* NbW4Mo (Cmm2), (010) surface, 13.4 Å film: r²SCAN+SOC DOS within ~0.2 eV of EF 0.569 states/eV per atom
* Sc2InS (R-3m), (11-20) surface, 3.5 Å film: hybrid DFT (HSE06) DOS within ~0.2 eV of EF 0.597 states/eV per atom
* hexagonal Zr2MoB6(10-10) surface (P6/mmm), 4.6 Å film: hybrid DFT (HSE06) DOS within ~0.2 eV of EF 0.302 states/eV per atom
* YZr2Ga (Cmcm), (110) surface, 12.5 Å film: DFT (r2SCAN) DOS within ~0.2 eV of EF 1.019 states/eV per atom
* orthorhombic ScInMnSe3(110) surface (Cmcm), 3.7 Å film: DFT-PBEsol (remark: not the ground state) DOS within ~0.2 eV of EF 0.273 states/eV per atom, spin polarisation of the electronic states near the Fermi level -22.38 %, maximum local spin moment 3.836 μ_B
* Ba2CaReO6 (I4/m): DFT (r2SCAN) DOS within ~0.2 eV of EF 0.485 states/eV per atom
* Mg2NiGa3, thin film exposing the (010) face, about 8 Å thick (on the ordered crystal's own axes), with In for the outermost Mg: DFT-PBEsol DOS within ~0.2 eV of EF 0.387 states/eV per atom
* PdAu2Sn4 (C2/m), (110) surface, 3.9 Å film: hybrid DFT (HSE06) (remark: doubtful) DOS within ~0.2 eV of EF 0.453 states/eV per atom
* rhombohedral Ta6NbCo6(10-11) surface (R-3m), 12.6 Å film: HSEsol DOS within ~0.2 eV of EF 0.711 states/eV per atom
* tetragonal ordered Ta0.875Nb0.125(100) surface (I4/mmm), 7.0 Å film: DFT (r2SCAN) (remark: doubtful) DOS within ~0.2 eV of EF 1.215 states/eV per atom
* LaPtRhGe2, thin film exposing the (100) face, about 8 Å thick (on the ordered crystal's own axes), with Ir for the outermost Pt: optB88-vdW DOS within ~0.2 eV of EF 0.552 states/eV per atom
* cubic TaWCr2(110) surface (Fm-3m), 4.3 Å film: hybrid DFT (HSE06) DOS within ~0.2 eV of EF 0.672 states/eV per atom
* orthorhombic Ta2Ru5As(100) surface (Pbam), 10.8 Å film: DFT (r2SCAN) DOS within ~0.2 eV of EF 0.612 states/eV per atom
* ZrAuZn2 (F-43m), (110) surface, 9.1 Å film: DFT-PBEsol DOS within ~0.2 eV of EF 0.516 states/eV per atom
* TaW2Mo (F-43m), (110) surface, 11.2 Å film: rev-vdW-DF2 DOS within ~0.2 eV of EF 0.694 states/eV per atom
* tetragonal Fe4Pd5(100) surface (I4/mmm), 8.0 Å film: DFT (r2SCAN) DOS within ~0.2 eV of EF 0.804 states/eV per atom, spin polarisation of the electronic states near the Fermi level -72.87 %, maximum local spin moment 3.333 μ_B
* monoclinic CoNi4(100) surface (C2/m), 3.5 Å film: DFT-PBEsol DOS within ~0.2 eV of EF 1.705 states/eV per atom, spin polarisation of the electronic states near the Fermi level -79.93 %, maximum local spin moment 1.866 μ_B
* Ti2Ag3 (P4/nmm), (110) surface, 7.1 Å film: DFT-PBEsol DOS within ~0.2 eV of EF 0.934 states/eV per atom, spin polarisation of the electronic states near the Fermi level 21.65 %, maximum local spin moment 0.731 μ_B
* VPd2Zn (P4/mmm): r²SCAN+D3(BJ) DOS within ~0.2 eV of EF 0.583 states/eV per atom, Fermi velocity averaged over the Fermi surface 4.135 10⁵ m/s
* tetragonal Nb5Pt4Cu(110) surface (P4/mmm), 3.9 Å film: DFT-PBEsol (remark: doubtful) DOS within ~0.2 eV of EF 1.204 states/eV per atom
* Au4Cu2Zn3, thin film exposing the (001) face, about 12 Å thick (on the ordered crystal's own axes), with Pd for the outermost Au: DFT-PBEsol (remark: doubtful) DOS within ~0.2 eV of EF 0.313 states/eV per atom
* orthorhombic NbRuP(010) surface (Pnma), 7.4 Å film: WC DOS within ~0.2 eV of EF 0.745 states/eV per atom
* Ti3Mo2Al (P4/mmm), (110) surface, 9.1 Å film: DFT (r2SCAN) DOS within ~0.2 eV of EF 1.087 states/eV per atom
* hexagonal LaYNi4Sn2 (P-6m2): vdW-DF2 DOS within ~0.2 eV of EF 0.716 states/eV per atom